DFT results

r2SCAN+rVV10 predicts that the (0001) facet of Bi$_{3}$Se$_{4}$ [R$\bar{3}$m] (terminated by Se over Bi) has an outward shift δz of outer Se atoms with respect to mid-slab of 0.01 Å.
r2SCAN meta-GGA predicts that the (0001) facet of LaMg$_{2}$ [P6$_{3}$/mmc] (terminated by a half layer of Mg over La) has a work function φ of 2.83 eV.
r2SCAN+rVV10 with HSE06 band edges predicts that a zinc-on-mercury antisite in ordered Hg$_{0.25}$Zn$_{0.75}$Te [Pmn2$_{1}$] (at the allowed chemical potentials that minimize its formation energy) has a defect formation energy E^f for a mid-gap Fermi level of 0.05 eV.
r2SCAN+rVV10 gives monoclinic gallium(II) telluride [C2/m] an energy above the hull (EAH) of 0.0 meV/atom, a cohesive energy of the solid of 3.18 eV per atom, a mass density of 5.38 g/cm3 and a spin-orbit-corrected formation energy per atom of -0.409 eV per atom. When GaTe (C2/m) is measured, the density is 5.44 g/cm³ (monoclinic) and the formation enthalpy is -78.8 kJ/mol (298 K, calorimetry).